First-principles data

Formula  Symmetry  Case  Method  Remark  Result
V2MoO8  C2/m  (201) surface, ending in half a plane of MoO over O  r2SCAN  -  tensile surface stress averaged over directions 1.6 N/m
orthorhombic Ga3Al2P3S3  Pmm2  P_S defect, site 2h at 0.5 0.34 0.73  r2SCAN with HSE06 band edges  further charges may be stable  zero phonon line (electron capture at charge 0) 1.71 eV; relaxation energy (electron capture at charge 0) 0.41 eV; mean phonon energy (electron capture at charge 0) 32 meV; lower bound on the Huang Rhys factor (electron capture at charge 0) 13.0; classical barrier to nonradiative capture (electron capture at charge 0) 1.03 eV; emission peak if radiative (electron capture at charge 0) 1.30 eV
La3InO3  C2/m  (010) surface, ending in La3InO3 over La3InO3  r2SCAN  -  tensile surface stress averaged over directions -0.1 N/m
(110) CsCl-type HoCd surface  -  top layer HoCd, then HoCd  r2SCAN  -  tensile surface stress averaged over directions 1.0 N/m
CdZn3Se4  Amm2  (100) surface, ending in Zn2Se2 over CdZnSe2, from the bulk band edges  HSE06  -  ionization energy 6.2 eV
perovskite lanthanum scandate  -  La_Sc defect  r2SCAN with HSE06 band edges  -  transition level above valence band (+1/0) 0.69 eV; transition level below conduction band (+1/0) 5.16 eV
Cu4NiSi2S7  P1  Cu and Ni on each other's sites, charge: 0  r2SCAN  -  energy to exchange two nearby atoms 0.16 eV
C7H8O2S  P21/c  neutral C vacancy, site 4e at 0.44 0.54 0.78, C-rich  r2SCAN+rVV10  -  formation energy 0.7 eV
(11-20) hexagonal NaSm3SiS7 surface  P6_3  top layer a half-occupied layer of Na2Si2S2, then 2 S, from the bulk band edges  r2SCAN  4f levels left out  ionization energy 5.8 eV
titanium nitride  -  nitrogen-vacancy-assisted migration of nitrogen-site fluorine  r2SCAN  -  migration barrier (in all three dimensions) 2.72 eV; top of the highest hop in which the guest moves 1.84 eV
(110) Aurivillius-phase strontium bismuth tantalate surface  Cmc2_1  top layer O, then BiO and TaO, from the bulk band edges  HSE06  -  ionization energy 7.4 eV
geikielite (magnesium titanate)  -  v_O defect  HSE06  further charges may be stable  transition level above valence band (+2/+1) 3.71 eV; transition level below conduction band (+2/+1) 1.60 eV; transition level above valence band (+1/0) 4.15 eV; transition level below conduction band (+1/0) 1.16 eV
monoclinic In2GaF5  C2/c  Mg_Ga defect  r2SCAN+rVV10 with HSE06 band edges  further charges may be stable  zero phonon line (electron capture at charge 0) 1.88 eV; relaxation energy (electron capture at charge 0) 1.15 eV; mean phonon energy (electron capture at charge 0) 33 meV; lower bound on the Huang Rhys factor (electron capture at charge 0) 34.5; classical barrier to nonradiative capture (electron capture at charge 0) 0.12 eV; emission peak if radiative (electron capture at charge 0) 0.74 eV
(101) tetragonal SrCu2GeSi surface  I4mm  top layer Sr, then Cu and Si  r2SCAN  -  work function 1.8 eV
1:2 ordered perovskite barium magnesium niobate  -  Ti_Nb defect  r2SCAN with HSE06 band edges  -  zero phonon line (electron capture at charge 0) 3.29 eV; relaxation energy (electron capture at charge 0) 1.23 eV; mean phonon energy (electron capture at charge 0) 55 meV; lower bound on the Huang Rhys factor (electron capture at charge 0) 22.6; classical barrier to nonradiative capture (electron capture at charge 0) 0.86 eV; emission peak if radiative (electron capture at charge 0) 2.06 eV
(20-1) B-type dysprosium oxide surface  -  top layer O, then O and 2 Dy  r2SCAN  4f levels left out  tensile surface stress averaged over directions 2.8 N/m
monoclinic Fe2TiTe3  P2_1/m  -  r2SCAN+rVV10  -  layer strain when freed 0.0 %; layer spacing in the crystal 6.93 Å; shortest contact between layers 3.94 Å
tetragonal MgAs2  I4_122  Ge_As defect  HSE06  -  transition level above valence band (+1/0) 0.51 eV; transition level below conduction band (+1/0) 0.98 eV; transition level above valence band (0/-1) 0.62 eV; transition level below conduction band (0/-1) 0.87 eV
tetragonal beryllium oxide  P4_2/mnm  Li_Be defect  HSE06  further charges may be stable  transition level above valence band (0/-1) 0.99 eV; transition level below conduction band (0/-1) 8.15 eV
α-magnesium pyrovanadate  -  F_O defect, site 4e at 0.32 0.63 0.65  r2SCAN with HSE06 band edges  further charges may be stable  zero phonon line (hole capture at charge 0) 2.74 eV; relaxation energy (hole capture at charge 0) 1.04 eV; mean phonon energy (hole capture at charge 0) 80 meV; lower bound on the Huang Rhys factor (hole capture at charge 0) 13.1; classical barrier to nonradiative capture (hole capture at charge 0) 0.69 eV; emission peak if radiative (hole capture at charge 0) 1.69 eV
(110) C15 YRh2 surface  -  top layer a half-occupied layer of Rh, then YRh  r2SCAN  -  tensile surface stress averaged over directions 1.5 N/m
Ga2AlN3  Imm2  (100) surface, ending in Ga2AlN3 over Ga2AlN3  r2SCAN  -  outer atoms move out from slab middle (N) 0.01 Å; outer atoms move out from slab middle (Ga) -0.19 Å; outer atoms move out from slab middle (Al) -0.21 Å
YF3  P63/m  O on F's site  r2SCAN with HSE06 band edges  -  transition level above valence band (+2/+1) 1.31 eV; transition level below conduction band (+2/+1) 9.12 eV; transition level above valence band (+1/0) 1.75 eV; transition level below conduction band (+1/0) 8.68 eV; transition level above valence band (0/-1) 4.18 eV; transition level below conduction band (0/-1) 6.25 eV
alpha-alumina  -  Cu_i-N_O  r2SCAN  -  metastable transition level above valence band (+4/+3) -0.83 eV